Crystal & Symmetry & System & Method & Remark & Theoretical band-gap energy [eV] & experiment \\
\hline
ordered Zr$_{0.5}$Ti$_{0.5}$CoAs & No. 115 & - & GW (G₀W₀@PBE) & - & 1.31 & - \\
Ga$_2$AlSb$_3$ & No. 156 & - & WC & - & 0.19 & - \\
ordered Ti$_{0.75}$Zr$_{0.25}$O$_2$ & No. 6 & on the lattice of Ti3GeO8 & GLLB-SC & - & 5.51 & - \\
CuGaAsCl & No. 24 & -2.4% biaxial strain in the (100) plane, other dimensions held & WC & - & 0.19 & - \\
InGaO$_3$ & No. 146 & R3 order with 88% unlike pairs & DFT (PBE) & - & 1.36 & InGaO3 (β-Ga2O3 type, C2/m): band gap = 3.3 eV (approximate) \\
SnBi$_4$Te$_7$ & No. 164 & +1.5% biaxial strain in the (0001) plane, other dimensions held & HSE06@PBE & doubtful: the step to a band edge, which was taken from another method's bands, may not hold here & 0.55 & - \\
HfTi2SiO8 & Pm & -1.5% uniaxial strain along [010] & DFT (PBE) & - & 1.77 & - \\
Fe$_3$CoPt$_2$ & No. 156 & - & MS2 & - & 0.00 & - \\